Calculated properties

V_O+Cl near the interface of the HfO2/SiO2/Si(001) stack, 0.1 Å into the amorphous SiO2 from interface 1, the upper (001) face of Si against SiO2 | r²SCAN (remark: one site in one model; the passivant doesn't stay bonded at the defect; its depth differs with its charge; not checked against measurements) | passivation reaction energy referenced to molecular Cl2 (EF at Si mid-gap, negative = exothermic) -2.92 eV | ΔE_rxn for passivation (HCl in, 1/2 H2 out, EF at Si midgap, neg. = exothermic) -1.95 eV